Calculated properties

Compound	Symmetry	Theory	Volume [Å³/atom]
CrTa2HfC3	#160	r2SCAN	12
ordered W0.5Mo0.5S0.5Te1.25Se0.25	#8	rev-vdW-DF2	23
RhCoMo4	#216	MS-B86bl	15
PtNiCoTa	#216	r2SCAN	13
Au2AgCuBa4O8	#139	PBEsol	17
GaRuV	#194	PET-OMat-S (machine-learned potential)	14
Ge4SF6	R3	rev-vdW-DF2	17
CrRbTe2	#15	r2SCAN	38